Calculated properties

Calculations on HCHO adsorbed on bare TiN(100) (coverage 0.86 per nm², intact) with r2SCAN+rVV10 yield a Q_Bader(adsorbate), net of -0.99 e and a work function change upon adsorption of 0.57 eV. Calculations on 1,3-cyclohexadiene adsorbed on bare Cu(111) (associative (non-dissociative) adsorption at 1.14 nm⁻²) with r2SCAN+rVV10 yield a Q_Bader(adsorbate), net of -0.20 e and a work function change upon adsorption of -1.20 eV. Calculations on CF4 on clean C54-TiSi2(001) (associative (non-dissociative) adsorption at 0.64 nm⁻²) with r2SCAN+rVV10 (remark: the thin slab distorts; the surface is metastable, as it has a lower form) yield a Q_Bader(adsorbate), net of -0.05 e and a work function change upon adsorption of -0.23 eV. Calculations on acac adsorbed on Al/Sc-terminated Al3Sc(111) (acac: acetylacetonate) with rev-vdW-DF2 yield an adsorbate net charge from Bader charge analysis of -1.39 e, a work function shift on adsorption at 1 adsorbate per 1.16 nm² of -0.92 eV and a largest harmonic frequency of the adsorbed species of 3114 1/cm. With rev-vdW-DF2, we obtain for Rh(C2H5)Cl2/Rh(111) an adsorbate net charge from Bader charge analysis of -0.45 e, a work function shift on adsorption at 1 adsorbate per 1.01 nm² of -0.77 eV and a largest harmonic frequency of the adsorbed species of 3052 1/cm. Calculations on WCl5/fluorinated m-HfO2(-111) (18.3 F nm⁻²) (associative (non-dissociative) adsorption at 0.76 nm⁻²) with r2SCAN+rVV10 (remark: the surface is metastable, as it has a lower form; a bond of the surface opens) yield a Q_Bader(adsorbate), net of 0.16 e, a vacuum level shift ΔE_vac due to adsorption of -0.83 eV and an absolute Hirshfeld spin moment of the adsorbate of 0.97 μ_B. Calculations on GaMe3 adsorbed on AlN(0001), with NH2 on three in four of the top Al atoms and NH3 on the rest (associative (non-dissociative) adsorption at 1.00 nm⁻²) with r2SCAN+rVV10 (remark: the slab has an unscreened polarization field) yield a Q_Bader(adsorbate), net of -0.10 e and a vacuum level shift ΔE_vac due to adsorption of 0.85 eV. Calculations on CH3C(CH)CH2/Mo(110) with rev-vdW-DF2 yield an adsorbate net charge from Bader charge analysis of -1.06 e, a work function shift on adsorption at 1 adsorbate per 1.12 nm² of -0.49 eV and a largest harmonic frequency of the adsorbed species of 3012 1/cm. With r2SCAN+rVV10, we obtain for Hf(NMe2)4 adsorbed on bare β-Mo2N(001) (associative (non-dissociative) adsorption at 0.69 nm⁻²) (remark: the surface is metastable, as it has a lower form) a Q_Bader(adsorbate), net of -0.24 e and a work function change upon adsorption of -0.88 eV. Calculations on CF3 adsorbed on Ru(0001), with a full layer of H in fcc hollows (coverage 0.99 per nm², intact) with r2SCAN+rVV10 (remark: at best metastable, as a reacted form is lower in r2SCAN+rVV10) yield a Q_Bader(adsorbate), net of -0.34 e, a work function change upon adsorption of 0.49 eV and an absolute Hirshfeld spin moment of the adsorbate of 0.00 μ_B. With rev-vdW-DF2, we obtain for SiCl2SiCl3(ads) on CoSi2(111) with Si termination an adsorbate net charge from Bader charge analysis of -0.22 e, a work function shift on adsorption at 1 adsorbate per 1.12 nm² of 0.52 eV and a largest harmonic frequency of the adsorbed species of 559 1/cm. Calculations on BBB(ads) on TaSi2(10-12) with Si termination with rev-vdW-DF2 (remark: the surface itself rearranges) yield an adsorbate net charge from Bader charge analysis of -2.39 e, a work function shift on adsorption at 1 adsorbate per 1.53 nm² of -0.10 eV and a largest harmonic frequency of the adsorbed species of 846 1/cm. Calculations on an atomic F adsorbate on the Al termination of RuAl(100) after preadsorption of C to an areal density of 7.4 atoms/nm² (lateral cell area: 1.07 nm²) with rev-vdW-DF2 (remark: the surface itself rearranges; the layer rearranges into a lower form than its reference; the layer has a lower arrangement that the search missed; the search may have missed a lower arrangement of the layer) yield an adsorbate net charge from Bader charge analysis of -0.92 e, an adsorption-induced work function change of 0.27 eV and a largest harmonic frequency of the adsorbed species of 544 1/cm. Calculations on trifluoroacetylacetone (enol) adsorbed on Ir(111), with a quarter layer of O in fcc hollows (2×2) (associative (non-dissociative) adsorption at 0.98 nm⁻²) with r2SCAN+rVV10 (remark: a bond of the surface opens) yield a Q_Bader(adsorbate), net of 0.38 e and a work function change upon adsorption of -0.57 eV. With rev-vdW-DF2, we obtain for Ta(CH3NCH2)(N(CH3)2)4 adsorbed on N-terminated ε-TaN(10-11) (remark: some starts fell apart, so it may be short-lived) an adsorbate net charge from Bader charge analysis of -0.55 e, a work function shift on adsorption at 1 adsorbate per 1.96 nm² of -1.00 eV and a largest harmonic frequency of the adsorbed species of 3086 1/cm. Calculations on SiMeCl3 adsorbed on bare anatase TiO2(101) (associative (non-dissociative) adsorption at 0.86 nm⁻²) with r2SCAN+rVV10 (remark: at best metastable, as a reacted form is lower in r2SCAN+rVV10) yield a Q_Bader(adsorbate), net of 0.05 e and a vacuum level shift ΔE_vac due to adsorption of -0.41 eV. Calculations on 1,3-diisopropyltriazene adsorbed on hydroxylated α-Al2O3(0001), with 15.3 bridging OH per nm² (coverage 0.73 per nm², intact) with r2SCAN+rVV10 yield a Q_Bader(adsorbate), net of 0.02 e and a vacuum level shift ΔE_vac due to adsorption of 0.03 eV. Calculations on NH2(ads) on Si0.5Ge0.5(100)-(2×1)-Cl, with two Cl per dimer, one on each atom (associative (non-dissociative) adsorption at 0.82 nm⁻²) with r2SCAN+rVV10 (remark: distant slab atoms move, so it may depend on the cell's size; one random arrangement of the alloy; at best metastable, as a reacted form is lower in r2SCAN+rVV10; a bond of the surface opens) yield a Q_Bader(adsorbate), net of -0.66 e, a vacuum level shift ΔE_vac due to adsorption of -0.38 eV and an absolute Hirshfeld spin moment of the adsorbate of 0.15 μ_B. Calculations on adsorption structure of NF3 on bare, non-hydroxylated β-Ga2O3(010) (associative (non-dissociative) adsorption at 0.73 nm⁻²) with r2SCAN+rVV10 (remark: the surface is metastable, as it has a lower form; at best metastable, as a reacted form is lower in r2SCAN+rVV10) yield a Q_Bader(adsorbate), net of 0.02 e and a vacuum level shift ΔE_vac due to adsorption of -0.34 eV. Calculations on AlH2 adsorbed on Al/Ni-terminated NiAl(110) with rev-vdW-DF2 yield an adsorbate net charge from Bader charge analysis of 0.55 e, a work function shift on adsorption at 1 adsorbate per 0.94 nm² of -0.01 eV and a largest harmonic frequency of the adsorbed species of 1889 1/cm. Calculations on PMe3 adsorbed on α-cristobalite SiO2(101) with 4.9 single silanols per nm² (coverage 0.61 per nm², intact) with r2SCAN+rVV10 yield a Q_Bader(adsorbate), net of 0.11 e and a vacuum level shift ΔE_vac due to adsorption of -0.46 eV. With rev-vdW-DF2, we obtain for CH3NC(CH3)NCH2* on Co/Si-terminated CoSi(100) precovered with 6.8 SiCl/nm² (lateral cell area: 1.17 nm²) (remark: the layer rearranges into a higher form than its reference, and a lower one may exist; an adsorbed state may be short-lived; the layer has a lower arrangement that the search missed) an adsorbate net charge from Bader charge analysis of -1.17 e, an adsorption-induced work function change of -0.51 eV and a largest harmonic frequency of the adsorbed species of 3075 1/cm. With rev-vdW-DF2, we obtain for CH3N(CH)CH2CH2N(CH2)CH3/CoAl(110) with mixed Al/Co termination (remark: some starts fell apart, so it may be short-lived) an adsorbate net charge from Bader charge analysis of -1.26 e, a work function shift on adsorption at 1 adsorbate per 0.91 nm² of -1.85 eV and a largest harmonic frequency of the adsorbed species of 3031 1/cm. With rev-vdW-DF2, we obtain for CH adsorbed on Al-terminated θ-CuAl2(001) an adsorbate net charge from Bader charge analysis of -2.06 e, a work function shift on adsorption at 1 adsorbate per 1.46 nm² of 0.01 eV and a largest harmonic frequency of the adsorbed species of 3000 1/cm. With r2SCAN+rVV10, we obtain for Sn(NMe2)4 adsorbed on bare rutile SnO2(110) (associative (non-dissociative) adsorption at 0.78 nm⁻²) a Q_Bader(adsorbate), net of 0.31 e and a vacuum level shift ΔE_vac due to adsorption of -1.72 eV. Calculations on MeOH adsorbed on a free monolayer of h-BN (coverage 0.74 per nm², intact) with r2SCAN+rVV10 yield a Q_Bader(adsorbate), net of -0.02 e and a vacuum level shift ΔE_vac due to adsorption of 0.35 eV. With r2SCAN+rVV10, we obtain for SiMe3(NEt2) adsorbed on Si(100)-(2×1), with one OH and one H on each dimer, and every OH on the same side of the row (associative (non-dissociative) adsorption at 0.85 nm⁻²) a Q_Bader(adsorbate), net of 0.07 e and a vacuum level shift ΔE_vac due to adsorption of -0.48 eV. Calculations on atomic O adsorbed on fluorinated hexagonal La2O3(0001), with 15.0 F per nm² (coverage 0.83 per nm²) with r2SCAN+rVV10 (remark: the clean slab may have lower forms; one of several forms of this termination; the surface is metastable, as it has a lower form; a bond of the surface opens) yield a Q_Bader(adsorbate), net of -0.76 e, a vacuum level shift ΔE_vac due to adsorption of 0.34 eV and an absolute Hirshfeld spin moment of the adsorbate of 0.00 μ_B. With r2SCAN+rVV10, we obtain for MoO2Cl2 adsorbed on the bare (110) facet of W (associative (non-dissociative) adsorption at 0.88 nm⁻²) (remark: partly dissociated, with a bond stretched by over 18%; at best metastable, as a reacted form is lower in r2SCAN+rVV10) a Q_Bader(adsorbate), net of -2.30 e and a work function change upon adsorption of 0.19 eV. With rev-vdW-DF2, we obtain for atomic H adsorbed on Ni-terminated δ-Ni2Si(100) (axes b < a < c) an adsorbate net charge from Bader charge analysis of -0.22 e, a work function shift on adsorption at 1 adsorbate per 1.05 nm² of 0.05 eV and a largest harmonic frequency of the adsorbed species of 1289 1/cm. Calculations on Ta(C2H4)F4(ads) on Al3Ta(110) with Al termination with rev-vdW-DF2 (remark: some starts fell apart, so it may be short-lived) yield an adsorbate net charge from Bader charge analysis of -2.04 e, a work function shift on adsorption at 1 adsorbate per 1.4 nm² of 0.63 eV and a largest harmonic frequency of the adsorbed species of 3042 1/cm. With r2SCAN+rVV10, we obtain for HfCl4 adsorbed on bare Co(0001) (coverage 1.19 per nm², intact) a Q_Bader(adsorbate), net of -0.55 e, a work function change upon adsorption of -0.30 eV and an absolute Hirshfeld spin moment of the adsorbate of 0.28 μ_B.